{"compound": "HfTaCAs", "space_group": "P-3m1", "method": "r²SCAN", "magnitude of C_Q(Ta) [MHz]": 294, "maximum tantalum nuclear quadrupole resonance (NQR) frequency [MHz]": 63.0, "main component V_zz of the EFG tensor at As [×10²¹ V/m²]": -2.78, "EFG asymmetry (As)": 0.00, "magnitude of C_Q(As) [MHz]": 20.9, "maximum arsenic nuclear quadrupole resonance (NQR) frequency [MHz]": 10.4}
{"compound": "Cu3PTe4", "space_group": "Pmn2_1, #31", "method": "r2SCAN+rVV10", "Fermi-level density of states [per eV per atom]": 0.12}
{"compound": "Sb2O3", "space_group": "Pccn, #56", "method": "r2SCAN shifted to the HSE06 gap", "refractive index at 589 nm for light polarized along a": 2.13, "refractive index n_b at 589 nm": 2.31, "n (E ∥ c, λ = 589 nm)": 2.31, "lab value": "refractive index 2.35 (valentinite, at 589 nm, anisotropic crystal)"}
{"compound": "ordered ZnTe0.25Se0.5S0.25", "space_group": "I-42m, #121", "method": "r2SCAN shifted to the HSE06 gap", "n_o(589 nm)": 2.68, "n (E ∥ c, λ = 589 nm)": 2.69}
{"compound": "Cu3Bi", "space_group": "P-3m1, #164", "method": "r2SCAN+rVV10", "d_NN(Cu–Cu) [Å]": 2.41, "shortest Cu–Bi bond length [Å]": 2.71}
{"compound": "ZnPtRh2O6", "space_group": "Cmmm, #65", "method": "r²SCAN", "main component V_zz of the EFG tensor at Zn [×10²¹ V/m²]": 9.00, "EFG asymmetry (Zn)": 0.10, "magnitude of C_Q(Zn) [MHz]": 26.5, "maximum zinc nuclear quadrupole resonance (NQR) frequency [MHz]": 7.95, "main component V_zz of the EFG tensor at Rh [×10²¹ V/m²]": -6.16, "EFG asymmetry (Rh)": 0.98}
{"compound": "Cs2B12I12", "space_group": "R-3, #148", "method": "r2SCAN+rVV10", "energy above the ground-state hull [meV per atom]": 0.0, "cohesive energy (E_coh) [eV per atom]": 4.13, "calculated density [g/cm3]": 4.07, "formation energy E_f calculated with spin–orbit coupling (SOC) [eV per atom]": -0.479}
{"compound": "LaY3Mg2", "space_group": "P4/mmm, #123", "method": "r²SCAN", "ω_p [eV]": 2.99, "Fermi-surface rms average of v_F [×10⁵ m/s]": 3.25, "ρλ [×10⁻¹⁶ Ω m²]": 19.2, "lowest plasma frequency ω_p [eV]": 2.36, "maximum plasma frequency [eV]": 3.25, "product of resistivity and electron mean free path along the most favourable axis [×10⁻¹⁶ Ω m²]": 16.6}